DFT results

Crystal & Space group & System & Theory & Remark & Result \\
\hline
Nb2AsP & Imm2 & - & DFT-r2SCAN & doubtful: the k-mesh, or the interpolation on it, may be too coarse & avg. Fermi velocity v$_F$ 3.338 10⁵ m/s \\
rhombohedral SnInAu$_4$ & R3 & - & PET-OMAD-S (machine-learned potential) & - & V/N 19 Å^3/atom \\
WSe$_2$ & - & two-dimensional crystal & DFT-PBE & without LO-TO splitting & maximum zone-center phonon frequency (no LO-TO splitting) 300 cm⁻¹ \\
rhombohedral AlBN$_2$ & R3m & -2% biaxial strain in the (0001) plane & PET-OMat-S (machine-learned potential) & - & V/N 8 Å^3/atom \\
monoclinic IrTi$_3$Si$_4$ & Pm & - & DFT-PBE & - & D(E) averaged from about 0.2 eV below to about 0.2 eV above E$_F$ 0.552 states/eV per atom \\
ScMnNi4In2 & R-3m & +1.5% biaxial strain in the (0001) plane, other dimensions held & MACE-MPA-0 (machine-learned potential) & - & E$_{strain}$ 5.792 meV/atom; mean biaxial stress (tension positive) 4.028 GPa \\
tetragonal CuZrSi$_2$ & P4/nmm & - & DFT-PBE & - & formation energy -0.5 eV/atom \\
tetragonal NiK$_2$O$_2$ & I4/mmm & -3% biaxial strain in the (001) plane, other dimensions held & PBE+U & - & highest spin moment of any atom 1.588 μB \\